VO2Cl [Pnma, no. 62] / r²SCAN+rVV10 / average volume per atom: 17 A^3/atom
BaSr6PbBe4Ti7O26 [Cm, no. 8] / r2SCAN / average volume per atom: 12 A^3/atom
TaMoB2 [Amm2, no. 38] / r2SCAN / average volume per atom: 11 A^3/atom
ZnSi7As2 [I-4m2] / r²SCAN+rVV10 / average volume per atom: 21 A^3/atom
Nd2Mn2O7 [Cmc21, no. 36] / r²SCAN+U / average volume per atom: 12 A^3/atom
Ga2Ge2S7 [Imm2] / r²SCAN+rVV10 / average volume per atom: 22 A^3/atom
Cr6AlSi2B6 [Cmmm, no. 65] / r2SCAN / average volume per atom: 9 A^3/atom
SrHfV2O8 [C2/c, no. 15] / r²SCAN+U / average volume per atom: 15 A^3/atom
Ta4FeP [P4/mcc, no. 124] / r2SCAN / average volume per atom: 16 A^3/atom
GdFe3Al2 [P6/mmm, no. 191] / r2SCAN / average volume per atom: 16 A^3/atom
Sr3Ni6Sb4As2 [Immm, no. 71] / r2SCAN / average volume per atom: 20 A^3/atom
PbNd3Sn3TaO14 [P3121, no. 152] / r2SCAN / average volume per atom: 14 A^3/atom
TiW2Os [F-43m, no. 216] / r2SCAN / average volume per atom: 15 A^3/atom
TlPb [P63/mmc, no. 194] / LDA / average volume per atom: 28 A^3/atom
MgZnS2 [Pna21, no. 33] / HSE06 / average volume per atom: 21 A^3/atom
Ge3SiO8 [Cmmm, no. 65] / r²SCAN+rVV10 / average volume per atom: 9 A^3/atom